Calculated properties

AM05 predicts that copper mercury titanium sulfide (Cu2HgTiS4) in I-42m, #121 (remark: without LO-TO splitting) has a highest Γ-point phonon frequency of 412 cm-1.

LDA gives MgCd2Zn in Fm-3m (remark: without LO-TO splitting) a highest Γ-point phonon frequency of 210 cm-1.